DFT results

According to r2SCAN+D3(BJ), elemental selenium (No. 152) (+1% uniaxial strain along [0001]) (remark: doubtful: it relaxed to a cell whose proportions differ from the given one's by over 8%) has an electron effective mass m* of 0.20 mₑ.
At the r2SCAN+D3(BJ) level, SnSTe (No. 156) (+3% uniaxial strain along [0001]) shows an a of 3.873 Å, a c-axis lattice parameter of 25.82 Å, a density of 5.513 g/cm^3, a mean nearest-neighbour distance of 2.747 Å, a minimum first-shell distance around S of 2.629 Å and a d_max from S to its first coordination shell of 2.648 Å.